First-principles data

PET-OMat-S (machine-learned potential) run on VSrAs₂ (I4/mmm, no. 139) finished: formation energy per atom = -0.68 eV per atom
vdW-DF2 run on TiZrHf₂O₈ (Pmm2, no. 25) (remark: doubtful: it includes the strain energy of another functional's geometry) finished: formation energy per atom = -3.66 eV per atom
GGA-PBE run on Hg₂SSe (R3̄m, no. 166) finished: formation energy per atom = 0.01 eV per atom
GGA-PBEsol run on ScGaCaN₂ (R3m, no. 160) finished: formation energy per atom = -1.13 eV per atom
PET-MAD-S 1.6 (machine-learned potential) run on In₄NSb₃ (P4̄m2, no. 115) finished: formation energy per atom = 0.03 eV per atom
GGA-PBE run on Ni₂PtAl₉ (P4/mmm, no. 123) finished: formation energy per atom = -0.30 eV per atom
optB88-vdW run on Pb₄S₂SeTe (P2/m, no. 10) finished: formation energy per atom = -0.64 eV per atom
LDA run on Nb₄CN₃ (P3m1, no. 156), P3m1 atomic arrangement with 12% mixed pairs finished: formation energy per atom = -1.15 eV per atom
GGA-PBE run on CuAu-ordered GaAlN2 (P-4m2) finished: formation energy per atom = -0.91 eV per atom
PBE+SOC run on Ga₂In₄N₃As₃ (Cm, no. 8) (remark: doubtful: it includes the strain energy of another functional's geometry) finished: formation energy per atom = 0.00 eV per atom
LDA run on SnSi₃O₈ (P3, no. 143) finished: formation energy per atom = -2.72 eV per atom
r²SCAN run on InSc₆YN₈ (Cmmm, no. 65) (remark: doubtful: it includes the strain energy of another functional's geometry) finished: formation energy per atom = -1.87 eV per atom
LDA run on Ta2Nb3TiC6 (Pm) (remark: doubtful: it includes the strain energy of another functional's geometry) finished: formation energy per atom = -0.76 eV per atom
r²SCAN+rVV10 run on TaTiC₂ (P4/mmm, no. 123) finished: formation energy per atom = -0.97 eV per atom
PBE+U run on Ba2CrGaO5 (Imma) finished: formation energy per atom = -2.66 eV per atom
GGA-PBEsol run on Ga2NP (P4/mmm) finished: formation energy per atom = 0.27 eV per atom
r²SCAN+rVV10 run on RuZrBa₂O₆ (P4/mmm, no. 123) (remark: doubtful: it includes the strain energy of another functional's geometry) finished: formation energy per atom = -2.92 eV per atom
PBE+U run on Cs2Sb2Ni2O7 (P-3m1) finished: formation energy per atom = -1.48 eV per atom
GGA-PBE run on Al₂Mn₃Nb₃ (R3m, no. 160) finished: formation energy per atom = -0.14 eV per atom
r²SCAN run on Mg₃F₂Br₄ (I4/mmm, no. 139) (remark: doubtful: it includes the strain energy of another functional's geometry) finished: formation energy per atom = -2.32 eV per atom
r²SCAN run on Nb₅HfN₆ (R32, no. 155) finished: formation energy per atom = -1.45 eV per atom
PW91 run on NiAuPtFe (Pmmm, no. 47) (remark: not the ground state) finished: formation energy per atom = -0.02 eV per atom
optB88-vdW run on SnZr₂HfO₈ (I4̄2m, no. 121) (remark: doubtful: it includes the strain energy of another functional's geometry) finished: formation energy per atom = -3.25 eV per atom
LDA run on Co₃RuSi₄ (R3, no. 146) (remark: doubtful: it includes the strain energy of another functional's geometry) finished: formation energy per atom = -0.69 eV per atom
GGA-PBE run on Zn₃MgTe₄ (Cm, no. 8) finished: formation energy per atom = -0.55 eV per atom
PET-OMat-S (machine-learned potential) run on Mn3Fe3Sn2 (P4mm) finished: formation energy per atom = 0.10 eV per atom
vdW-DF-cx run on Ta₂ZrC₃ (C2/m, no. 12) finished: formation energy per atom = -0.88 eV per atom
SevenNet-0+D3(BJ) (machine-learned potential) run on W₄S₅Te₃ (Pm, no. 6) finished: formation energy per atom = -0.65 eV per atom
LDA run on In₃Te₂S (P3̄m1, no. 164) (remark: doubtful: it includes the strain energy of another functional's geometry) finished: formation energy per atom = -0.37 eV per atom
r²SCAN run on SnPbO₃ (P4mm, no. 99) finished: formation energy per atom = -1.57 eV per atom
GGA-PBE run on AlTiSc₂O₆ (P4/mmm, no. 123) finished: formation energy per atom = -2.78 eV per atom
r²SCAN run on Pb₂Si (Imm2, no. 44) finished: formation energy per atom = 0.35 eV per atom